DFT results

formula; space group; system; method; remark; result
gas-phase DEA channel Ni(CO)3(PF3) + e⁻ → Ni(CO)2(PF3)⁻ + CO; -; -; ωB97M-V//ωB97X-D3(BJ); not checked against measurements; thermochemical onset at 0 K -0.06 eV
a Si dangling bond (backed by two C and one N) near the interface of nitrided SiO2 on 4H-SiC(11-20); -; 0.6 Å into the 4H-SiC from interface 1, total charge 0, reaction: Si-F + H2O → Si-OH + HF; r2SCAN + transition-state theory with a kT/h prefactor; "one path at one site in one model; an end point may not be fully relaxed; the reactants have a lower arrangement; not checked against measurements"; "log10 kf (kf in s⁻¹, ZPE-corrected) at 125 °C 0.0; log10 kf (kf in s⁻¹, ZPE-corrected) at 400 °C 5.5"
Cl-for-Si substitution at the Si-terminated CoSi2(111)/N-terminated TaN(0001) (WC-type) CSL interface; -; substituting for Si 2.0 Å from the interface plane, one solute atom per 0.86 nm², matched at 7:12 surface cells, rotated by 10.9°, TaN strained by -2.2% and -2.2%; r2SCAN; "not checked against measurements; an idealized interface, with no sites tried inside the TaN; a lower structure may exist; the clean interface may be only metastable"; E_seg relative to a substitutional site in bulk CoSi2 (negative if bound) -1.38 eV
hydroxyl-covered (0001) face of alpha-Al2O3 with 15.3 bridged OH groups/nm²; -; "band of the O-H stretch of hydrogen-bonded OH bonded to two Al and Hf (the higher in wavenumber of 2 such; one mode per cell) at the reacting site after the step O-HfCl3* + H2O → O-HfCl2(OH)* + HCl (earlier: HfCl4 binds at O-H and loses Cl as HCl), 1.4 nm² cell"; rev-vdW-DF2; the product may have lower forms; d_avg of the bonds involved in the stretching mode 0.997 angstrom
non-crystalline silicon oxycarbide containing 9 atom % C but no H (simulation cell Si42C10O64); -; one Cl2 molecule, at one cell's lowest site, centred 3.28 Å from the nearest atom of the undisturbed glass, closest contact Cl to O 2.73 Å; rev-vdW-DF2 on r2SCAN+rVV10 geometries; "not checked against measurements; the glass is a bond-switching model; for the intact gas, which may also react with the glass"; E_sol (vs. free gas, < 0 if bound) -0.64 eV
dissociative electron capture by gaseous AsH2 to give AsH + H⁻; -; -; r2SCAN-D4//ωB97X-D3(BJ); not checked against measurements; thermochemical onset at 0 K 2.26 eV
dissociative ionization of gaseous MoO2Cl2(AsH3) by electron impact to give MoO2Cl2 + AsH3⁺ + 2 e⁻; -; -; r2SCAN-D4//ωB97X-D3(BJ); not checked against measurements; thermochemical onset at 0 K 9.74 eV
InAuLi2; F-43m; -; r2SCAN + Boltzmann transport; this method missed its lab check; "λ_mfp at 295 K, from ρλ/ρe-ph 11.0 nm; current-weighted average mean free path of electrons at 295 K 11.4 nm"
amorphous In-Zn mixed oxide with a molar In-to-Zn ratio of 1:3; -; "Zn atom (bonded to 3 O; 3.03 Å from the defect) at interstitial H (charge +1; as a hydroxyl; nearest metals Zn at 2.3 Å, In at 2.5 Å, Zn at 2.7 Å, Zn at 2.7 Å and Zn at 2.8 Å)"; HSE06 on r2SCAN geometries; "such values missed their lab check; a learned potential made the glass; includes a lasting rearrangement of the glass"; ⁶⁷Zn C_Q 51.3 MHz
Si(111) surface with each topmost Si atom bonded to one H atom; -; etch step (*Si)3SiBr + HBr(g) → (*Si)2SiBr2 + *SiH (HBr breaking the Si-Si back bond), 1.15 nm² cell; HSE06-D3(BJ)//r2SCAN+rVV10; "r2SCAN+rVV10 missed its lab check on barriers; a higher saddle may lie on the way; a lower path may exist; other bonds change too"; "activation energy from the adsorbed state 2.04 eV; ΔE‡ measured from the separated reactants 1.79 eV; reverse activation energy from an intermediate 1.75 eV"
SiH2Cl2(ads) → SiH2Cl(ads) + Cl(ads) on Si-terminated Mo3Si(110); -; -; harmonic transition-state theory on rev-vdW-DF2; this method missed its lab check on barriers; "log10 k_fwd (s⁻¹) at 200 °C 9.3; log10 k_fwd (s⁻¹) at 300 °C 9.9; log10 k_fwd (s⁻¹) at 400 °C 10.3; log10 of the site-normalized backward rate constant in s⁻¹ at unit coverages, 300 °C 10.4; log10 of the reactive sticking coefficient at 300 °C 0.0"
gaseous SiCl(NH2)⁺; -; doublet, cation of: amidochlorosilicon; ωB97X-D3(BJ); -; "d(Si–Cl) 1.966 angstrom; d(Si–N) 1.643 angstrom; chlorine–silicon–nitrogen angle 120 deg"